Simulation summary

compound  space group  case  theory  result
NbCu2Zn3  P4/mmm  -  r²SCAN  unit-cell edge length a 2.862 angstrom; unit-cell parameter c 9.932 angstrom; density 8.492 g/cc; average nearest-neighbor distance 2.568 angstrom; shortest interatomic distance d_min 2.517 angstrom
trigonal Co2ZrP2  P-3m1  (11-20)-oriented surface, t_film = 5.4 Å  GGA-PBEsol  work function φ 4.39 eV
Ba4PBiO  I4mm  -  r²SCAN  computed energy band gap 0.90 eV
hexagonal Cu2LaMg  P6_3/mmc  -  r²SCAN  heat of formation -0.15 eV per atom